Q: What does HSE06 give for Sr2Hf3O8 [C2/m]?
A: The lattice constant a is 11.86 Å, the unit-cell edge length b is 6.519 Å and the c is 5.457 Å.

Q: What does HSE03 give for Ti3CuZn2 [P4/mmm]?
A: The calculated band gap Eg is 0.00 eV.